ordered Sr$_{0.25}$Ca$_{0.75}$O (space group P$\bar{4}$3m) by HSE06 (remark: doubtful: it includes the strain energy of another functional's geometry) => energy of mixing ΔE$_{mix}$ (reference states: CaO and SrO, both in space group F$\bar{4}$3m) 11.04 meV per atom
SrCaO2 (space group P-4m2) by WC (remark: doubtful: it includes the strain energy of another functional's geometry) => energy of mixing ΔE$_{mix}$ (reference states: CaO and SrO, both in space group F$\bar{4}$3m) 12.73 meV per atom